Computed values

HSE06 gives triclinic Cu5O4F (No. 2) an average volume per atom of 12.6 Å3/atom.
r2SCAN predicts that Mn2Co3Ir (P3m1) has a shear modulus G of 87 GPa and a Young's modulus of elasticity of 225 GPa.
r2SCAN gives triclinic BaBiCuF7 (No. 2) a density of 6.28 g/cm^3, an energy relative to competing phases of 8 meV/atom and a cohesive energy of the solid of 4.31 eV/atom.
r2SCAN gives trigonal Mn3Co2Ge5 (No. 156) a ΔH_f of -0.10 eV/atom.
r2SCAN+DMFT at 600 K gives KSrNbVO6 (I4122) (double counting: following, bands: r2scan, kelvin: 600) a magnetic-ion share of the DMFT DOS at the gap edge where that share is smaller (0 if gapless or if a wide band sets the gap) of 0.00 %.
r2SCAN predicts that cubic ScHfPt6 (No. 225) has a net spin moment of 0.00 μB/atom.
r2SCAN predicts that tetragonal GeIrO4 (No. 109) has a largest atom-resolved magnetic moment of 0.35 μ_B, a magnetic polarization J of 0.00 T and a FM stabilisation energy against the most favourable competing order of -4 meV per magnetic atom.
r2SCAN+U predicts that monoclinic SrCuMn2O5 (No. 13) has an average volume per atom of 11.6 Å3/atom.
r2SCAN gives tetragonal Co3Ga (No. 123) a net spin moment of 1.23 μB/atom.
r2SCAN+rVV10 predicts that the (01-18) rhombohedral BiSbSe3 surface (No. 160) has a surface energy of 0.35 J/m2.
r2SCAN predicts that NiAs-type TiSe (P63/mmc) has a largest atom-resolved magnetic moment of 1.02 μ_B, a magnetic polarization J of 0.00 T, an absolute value of the spin polarization at E_F of 0.00 % and a FM stabilisation energy against the most favourable competing order of -56.8 meV per magnetic atom.
r2SCAN gives the (110) tetragonal CaZnZrS4 surface (No. 91) an ionization potential (IP) of 6.01 eV.
r2SCAN+rVV10 predicts that the (01-18) surface of Sr2N (R-3m) has a surface energy of 0.69 J/m2.
r2SCAN+rVV10 gives tetragonal Ti3Te2 (No. 139) a largest atom-resolved magnetic moment of 0.94 μ_B, a magnetic polarization J of 0.00 T, an absolute value of the spin polarization at E_F of 0.00 % and a FM stabilisation energy against the most favourable competing order of -46 meV per magnetic atom.
r2SCAN gives orthorhombic Ni2NbSi (No. 31) an average volume per atom of 12.7 Å3/atom.
r2SCAN predicts that orthorhombic Rb2K2ZrPo4 (No. 62) has a ΔH_f of -1.04 eV/atom.
r2SCAN+rVV10 predicts that Ni2Cu7Ge3P10 (P1) (no spin) has an average volume per atom of 15.6 Å3/atom.
r2SCAN+rVV10 predicts that Zn3O2Te (P21) has a theoretical smallest direct band-gap energy E_g,dir of 1.68 eV.
r2SCAN predicts that Tl2WSe4 (Pnma) has a theoretical smallest direct band-gap energy E_g,dir of 1.77 eV.
r2SCAN gives orthorhombic Y7B10 (No. 71) (NM calculation) a ΔH_f of -0.50 eV/atom.
r2SCAN gives monoclinic ZrNbWN5 (No. 14) a density of 6.87 g/cm^3.
rev-vdW-DF2 predicts that monoclinic sulphur (No. 5) has a ΔH_f of 0.02 eV/atom. In experiments on S (monoclinic, P21/c), the formation enthalpy is 0.297 kJ/mol (298 K, relative to rhombic sulfur).
HSE06 gives Rb3K11(Se3)(PO4)4 (P1) a theoretical E_gap of 2.11 eV.
r2SCAN predicts that Ni2P (P-62m) has a shear modulus G of 44 GPa and a Young's modulus of elasticity of 122 GPa.